Computed values

## Σ85 (11 7 0)[001] symmetric tilt grain boundary in bcc W
r2SCAN + Landauer transport results
remark: this method missed its lab check; may not be converged
RA product: 1.25 fΩ m²
1 − T̄ (T̄ = mean electron transmission probability): 51.0 %
Landauer conductance per unit cross-sectional area: 0.4086 ×10¹⁵ S/m²

## Σ11 (332)[1-10] symmetric tilt grain boundary in rock-salt HfN
r2SCAN + Landauer transport results
remark: this method missed its lab check on pure metals' clean boundaries; may depend on the cell's size; may not be converged
RA product: 1.87 fΩ m²
1 − T̄ (T̄ = mean electron transmission probability): 68.8 %
Landauer conductance per unit cross-sectional area: 0.3681 ×10¹⁵ S/m²

## the Al-terminated θ-CuAl2(110) / 7 atomic planes of N-terminated rock-salt TaN(111) / Al-terminated θ-CuAl2(110) junction, listed from the bottom up, matched at 3:7:3 surface cells, strained by up to 2.1%, each crystal's close-packed rows turned from the last one's by 17° then 17°
r2SCAN + Landauer transport results
remark: this method missed its lab check on sharp joins of pure metals; an idealized interface; a form of nearly equal energy has another resistance; a layer is distorted or partly rebuilt; may not be converged
RA product: 15.7 fΩ m²
Landauer conductance per unit cross-sectional area: 0.05960 ×10¹⁵ S/m²

## Ti-terminated C49 TiSi2(010) / 8 Cl atoms per nm² / Si2-terminated C49 TiSi2(010) junction, listed from the bottom up, close-packed rows parallel
PBEsol + Landauer transport results
remark: the same calculation in r2SCAN missed its lab check on sharp joins of pure metals; an idealized interface
RA product: 116 fΩ m²
1 − T̄ (T̄ = mean electron transmission probability): 96.3 %
Landauer conductance per unit cross-sectional area: 0.008317 ×10¹⁵ S/m²

## Cl-decorated interface (8.2 Cl/nm²) between two Si-terminated fluorite CoSi2(111) crystals, listed from the bottom up, close-packed rows parallel, the two leads aligned
r2SCAN + Landauer transport results
remark: this method missed its lab check on sharp joins of pure metals; an idealized interface; a lead's crystal is distorted beside the interface; a lower structure may exist
RA product: 99.4 fΩ m²
Landauer conductance per unit cross-sectional area: 0.009937 ×10¹⁵ S/m²

## (50-51) TB in TaN (WC structure)
r2SCAN + Landauer transport results
remark: this method missed its lab check on pure metals' clean boundaries; a lower structure may exist; sensitive to the cell, as the crystal has few channels; may not be converged
RA product: 90.2 fΩ m²
1 − T̄ (T̄ = mean electron transmission probability): 75.7 %
Landauer conductance per unit cross-sectional area: 0.008392 ×10¹⁵ S/m²